DFT results

vacuum-separated Hf0.5Zr0.5O2 (001) slab containing 6 cation planes and constructed from the non-centrosymmetric orthorhombic structure (space group Pca2_1), polar axis c, Hf and Zr in alternate planes, with 1 HF taken up on each face per 26 Å² cell, faces named by its polarization as cut
functional: one-shot HSE06 on r²SCAN+rVV10 orbitals and geometries
remark: not checked against measurements; the film left that phase as it relaxed, and what it became depends on the search
excess energy per surface area (mean of both faces, relative to the crystal and free HF at 0 K): -0.009 J/m²
energy relative to the bulk monoclinic (P21/c) phase and free HF at 0 K: 64.3 meV per cation